First-principles data

formula, case, theory, remark, "log10 θ_mol,eq (fractional, non-reactive) at 250 °C"
amorphous SiO2 with 4.1 OH per nm², "RuO4 adsorbed on a full inhibitor layer of trimethoxy(propyl)silane (bound by Si(nPr)(OMe)3 + H* → SiC5H13O2* + CH4O; 2.8 per nm²), 1.45 nm² cell, gas at 10 Pa", transition-state theory on HSE06-D3(BJ)//r2SCAN+rVV10, not checked against measurements; one patch of a glass that a learned potential made; the slab has a lower form; with estimated vibrations, -8.5
amorphous Si3N4 surface with 4.3 NH2 nm⁻² and 4.3 NH nm⁻², "bis(cyclopentadienyl)dimethylhafnium adsorbed on a full inhibitor layer of acetic acid (bound by AcOH + NH2* → C2H3O2* + NH3; 4.3 per nm²), 10 Pa gas pressure, 1.16 nm² cell", transition-state theory on optB88-vdW//r2SCAN+rVV10, not checked against measurements; one patch of a glass that a learned potential made; the slab has a lower form; with estimated vibrations, -4.4